DFT results

With PET-OMat-S (machine-learned potential), we obtain for neutral antisite Yb on the Cd sublattice (Yb_Cd) in YbCdGe (P31m) (27-atom cell, chemical potentials of the pure elements) a formation enthalpy of -0.66 eV.
With DFT-r2SCAN, we obtain for a neutral In-on-As antisite (site 2 of 4) in In5AlAs4Sb2 (P3m1) (36-atom cell, from the pure elements) a formation enthalpy of 2.42 eV.
Calculations on neutral antisite Sb on the In sublattice (Sb_In) (site 3 of 5) in In5Ga2As2Sb5 (R3m) (42-atom cell, chemical potentials of the pure elements) with SevenNet-l3i5 (machine-learned potential) yield a formation enthalpy of 1.08 eV.
With OFR2, we obtain for a neutral Zr interstitial (Zr_i) in Y2ZrP3 (I4/mmm) (30-atom cell, chemical potentials of the pure elements) (remark: doubtful: it includes the strain energy of another functional's geometry) a formation enthalpy of 3.11 eV.